## Al4RhSrSi2 in P4/mmm, gap: HSE06
Meep, on r²SCAN results
mask-induced best-focus difference between two pitches: 13.2 nm
image contrast of the mask's dense lines: 92.1 %

## ThIrSn in P-62m, gap: HSE06
Meep, on r²SCAN results
mask-induced best-focus difference between two pitches: 8.9 nm
image contrast of the mask's dense lines: 92.4 %

## IrLaSb3 in Pbcm, gap: HSE06
Meep, on r²SCAN results
mask-induced best-focus difference between two pitches: 8.7 nm
image contrast of the mask's dense lines: 93.4 %

## PdMgO3 in R-3, gap: HSE06
Meep, on r²SCAN with the gap of HSE06 results
mask-induced best-focus difference between two pitches: 9.8 nm
image contrast of the mask's dense lines: 92.4 %